Computed values

Si, complex formed by a substitutional Au impurity and a substitutional S impurity, q = 0, S = 1/2, approximate Cs symmetry by DFT-HSE06 → net spin on all the Au atoms 0.21 electrons, net spin on all the S atoms 0.01 electrons, net spin on all the Si atoms 0.78 electrons